{"compound": "Si5CGe4", "space_group": "I-4m2, No. 119", "system": "at 6 GPa", "method": "LDA+SOC", "D(E) averaged from about 0.2 eV below to about 0.2 eV above EF [states/eV per atom]": 0.071}
{"compound": "MgTaSb", "space_group": "P4/nmm", "method": "DFT-PBEsol", "D(E) averaged from about 0.2 eV below to about 0.2 eV above EF [states/eV per atom]": 0.749, "Drude ħω_p (rms average over x, y and z) [eV]": 3.336, "intraband plasma frequency ωp (E ∥ ab) [eV]": 3.825, "intraband plasma energy for polarisation parallel to the c axis [eV]": 2.031, "⟨ρλ⟩ (orientational average) [10⁻¹⁶ Ω m²]": 14.95, "product of resistivity and electron mean free path in the ab plane [10⁻¹⁶ Ω m²]": 11.74}
{"compound": "NbV2SiC4", "space_group": "P3m1", "method": "DFT-HSE06", "D(E) averaged from about 0.2 eV below to about 0.2 eV above EF [states/eV per atom]": 0.414}
{"compound": "La4Ag3Zn", "space_group": "P4/mmm, No. 123", "system": "at 8 GPa", "method": "MS-PBEl", "D(E) averaged from about 0.2 eV below to about 0.2 eV above EF [states/eV per atom]": 0.957}